{"formula": "lone yttrium atom on a free-standing one-layer 1T-PtS2 membrane with two S vacancies, one in each face and as near each other as possible", "xc": "rev-vdW-DF2 on r2SCAN+rVV10 geometries", "remark": "not checked against measurements; the empty opening is metastable; leaving the opening costs more; a lower state that displaces an atom of the sheet isn't counted", "penetration barrier through the sheet from the most stable site [eV]": 1.54}
{"formula": "Zr adatom on a free-standing 1T-PtS2 monolayer containing a single top-layer S vacancy", "xc": "RPBE on r2SCAN+rVV10 geometries", "remark": "not checked against measurements; assumes that the spin changes freely; at its deepest site the atom has taken the place of one Pt, which it pushed off; a lower state that displaces an atom of the sheet isn't counted", "penetration barrier through the sheet from the most stable site [eV]": 3.29}
{"formula": "one Hf atom on free-standing monolayer 1H-MoTe2 with two Te vacancies, one in each face and as close as they can be", "xc": "r2SCAN+rVV10", "remark": "not checked against measurements; the saddle is unconfirmed; leaving the opening costs more; at its deepest site the atom has taken the place of one Mo, which it pushed off", "penetration barrier through the sheet from the most stable site [eV]": 1.11}